Computed values

amorphous InGaZnO4 (cooled at 270 K/ps), Zn atom (bonded to 4 O at 1.92 to 2.06 Å), defect-free, quenched sample 1 | DFT-r2SCAN (remark: such values missed their lab check; a learned potential made the glass) | zinc-67 quadrupolar coupling C_Q 17.7 MHz | asymmetry parameter of the nuclear quadrupole interaction 0.68